Computed values

r2SCAN meta-GGA gives sinoite (Si2ON2) a Kurtz–Perry effective second-harmonic generation coefficient d_KP of 0.75 pm/V, a maximum SHG coefficient d for parallel pump and harmonic polarizations of 1.05 pm/V and a Miller's delta of 0.069 pm/V.
HSE06+SOC predicts that electrons in Y2Mo4O15 (space group P21/c) has a thermoelectric power (TEP) at 300 K with doping of 1e+21 per cubic centimetre of -57 uV/K.
r2SCAN meta-GGA gives orthorhombic PtZr2 (space group Pnma, orthorhombic) a principal component of the electric field gradient at the platinum site of 10.6 ×10²¹ V/m² and an EFG asymmetry (Pt) of 0.40.
r2SCAN meta-GGA gives the 189Os Mössbauer spectrum of cubic Os7U4Ge6 (space group Im-3m, cubic) a site-averaged isomer shift δ_IS referenced to a ¹⁸⁹Ir source of -0.15 mm/s.
r2SCAN meta-GGA gives the 197Au Mössbauer spectrum of orthorhombic AuCs2IF8 (space group Immm, orthorhombic) a quadrupole splitting ΔE_Q of Au of -1.86 mm/s, a principal component of the electric field gradient at the gold site of -17.4 ×10²¹ V/m² and an EFG asymmetry (Au) of 0.25.
r2SCAN meta-GGA gives the 197Au Mössbauer spectrum of tetragonal GaZnAu2 (space group P4/mmm, tetragonal) a quadrupole splitting ΔE_Q of Au of -1.73 mm/s, a principal component of the electric field gradient at the gold site of -16.4 ×10²¹ V/m² and an EFG asymmetry (Au) of 0.00.
r²SCAN+SOC gives holes in In2HfS3 (space group P21/m) (remark: The undoped crystal's own electrons and holes change the coefficient by 10 μV/K or more up to 10¹⁹ per cm³ at 300 K, up to 10²⁰ at 600 K and up to 10²⁰ at 900 K, and the second set's often at heavier doping and lower temperature too. Those values, of which some even have their sign reversed, hang on the gap, and on giving electrons and holes the same relaxation time. r2SCAN usually makes a gap too narrow. HSE06 gives these bands a gap of 0.11 eV) a thermoelectric power (TEP) at 300 K with doping of 1e+18 per cubic centimetre of 8 uV/K.
HSE06+SOC gives hexagonal GeSb4Te7 (space group P-3m1, trigonal) a 300 K thermoelectric power (TEP) without doping of 19 uV/K.
r²SCAN+rVV10 gives hexagonal Au3La2As3 (space group P63/mcm, hexagonal) a principal component of the electric field gradient at the gold site of 44.9 ×10²¹ V/m² and an EFG asymmetry (Au) of 0.25.
r²SCAN+rVV10 predicts that monoclinic HgAg2SiTeSe3 (space group Cm, monoclinic) has an EFG asymmetry (Si) of 0.72.
r²SCAN+rVV10 with HSE06 band edges gives a BiTeBr/phosphorene heterobilayer (remark: unreliable, as it has next to no gap) a conduction-band offset (top layer minus the bottom layer) of -1.814 eV.
r2SCAN meta-GGA predicts that tetragonal AuLa2Ca (space group P4mm, tetragonal) has a ⟨V_Bader⟩(Ca) of 17.6 Å3, a ⟨V_Bader⟩(La) of 37.5 Å3 and a ⟨V_Bader⟩(Au) of 36.8 Å3.
r²SCAN+SOC predicts that holes in orthorhombic NiTaB2 (space group Pnma, orthorhombic) (remark: The undoped crystal's own electrons and holes change the coefficient by 10 μV/K or more up to 10²¹ per cm³ at 300 K, up to 10²¹ at 600 K and up to 10²¹ at 900 K, and the second set's often at heavier doping and lower temperature too. Those values hang on the overlap, and on giving electrons and holes the same relaxation time. r2SCAN can close a real gap. HSE06 gives these bands no gap) has a thermoelectric power (TEP) at 600 K with doping of 1e+20 per cubic centimetre of 3 uV/K.
r2SCAN meta-GGA predicts that BaPdPt2Ga4 (space group R-3m) has a principal component of the electric field gradient at the barium site of -0.33 ×10²¹ V/m², an absolute value of eQV_zz/h at the barium nucleus of 1.89 MHz, a max. NQR freq. (Ba) of 0.943 MHz and a principal component of the electric field gradient at the palladium site of 0.19 ×10²¹ V/m².
r2SCAN meta-GGA predicts that Ba3Au2Sn7 (space group Cmmm) has a principal component of the electric field gradient at the gold site of 3.05 ×10²¹ V/m², an EFG asymmetry (Au) of 0.30, an absolute value of eQV_zz/h at the gold nucleus of 40.4 MHz and a max. NQR freq. (Au) of 20.5 MHz.
r²SCAN+rVV10 predicts that rhombohedral Bi6AuPd (space group R-3, rhombohedral) has an E_form (SOC) of 0.003 eV per atom.
r²SCAN+rVV10 predicts that TbUSe4 (space group C2/m) (remark: 4f levels left out) has an E_form (SOC) of -1.648 eV per atom.
r2SCAN meta-GGA gives tetragonal Pd6CeLa (space group P4/mmm, tetragonal) a ρλ product along the least favorable axis of 28.3 ×10⁻¹⁶ Ω m².
r2SCAN meta-GGA gives the InGaP2(110)–Ga interface an interfacial energy of 0.61 J/m².
HSE06 hybrid DFT predicts that Rb2MgCrF6 (space group I4/mmm) has a largest sphere-integrated Cr moment magnitude of 3.15 μ_B.
DD-RSH-CAM gives silicon at an interstitial site (Si_i) in anatase TiO2 (remark: this method failed its lab check on such levels) a (4+/3+) thermodynamic transition level below the conduction band edge of 0.27 eV.
r²SCAN+U predicts that monoclinic NiCaP4O12 (space group C2/c, monoclinic) (at 300 K) has a % of heat-carrying phonon scattering from 4ph processes of 11 and a 100 × κ_C/(κ_P + κ_C) of 18.
r2SCAN meta-GGA gives rhombohedral Li3VO4·6H2O (space group R3, rhombohedral) a r.m.s. amplitude of thermal vibration of H along the c-axis at T = 298 K of 0.171 Å and a u_rms of H perpendicular to c at 298 K of 0.170 Å.
r²SCAN+rVV10 predicts that the 197Au Mössbauer spectrum of orthorhombic Bi2AuBa (space group Cmcm, orthorhombic) has a quadrupole splitting ΔE_Q of Au of 0.98 mm/s, a principal component of the electric field gradient at the gold site of 9.05 ×10²¹ V/m² and an EFG asymmetry (Au) of 0.34.
r²SCAN with HSE06 band edges predicts that S on O's site in LiNbO2 (space group P63/mmc) (in the growth that favours it most) has a ΔH_f (E_F = E_VBM + E_g/2) of 1.69 eV.
HSE06 with a spin-orbit shift gives Bi2Te3 on MoSSe a theoretical bandgap of the bottom layer of 1.938 eV and a theoretical bandgap of the top layer of 0.439 eV.
r2SCAN meta-GGA predicts that Cr2FeNi (space group Cmm2) has a saturation magnetisation μ_0M_s of 0.78 T and a spin polarization P at the Fermi energy of -29 %.
r²SCAN+rVV10 predicts that orthorhombic TiHgCs2S4 (space group Fddd, orthorhombic) has a principal component of the electric field gradient at the mercury site of -16.5 ×10²¹ V/m² and an EFG asymmetry (Hg) of 0.04.
r2SCAN meta-GGA predicts that Y3Au2Sn4 (space group C2/m) has a principal component of the electric field gradient at the gold site of 17.9 ×10²¹ V/m², an EFG asymmetry (Au) of 0.31, an absolute value of eQV_zz/h at the gold nucleus of 237 MHz and a max. NQR freq. (Au) of 120 MHz.
r²SCAN+SOC gives orthorhombic CrWP2 (space group Pmc21, orthorhombic) a MAE density of 1.62 MJ/m³ and an E_MAE of 0.55 meV per magnetic atom.
r2SCAN meta-GGA predicts that orthorhombic Li2Na2B2O5 (space group Cmcm, orthorhombic) (at 300 K) has a κ_ph with boundary scattering for 100 nm grains of 2.9 W/m·K, a lattice thermal diffusivity of 1.1 mm²/s and a heat-capacity-weighted anharmonic linewidth (% of frequency) of 4.2.
r2SCAN meta-GGA gives tetragonal Ga4Au3RhCa2 (space group P-4m2, tetragonal) a principal component of the electric field gradient at the rhodium site of -0.91 ×10²¹ V/m² and an EFG asymmetry (Rh) of 0.00.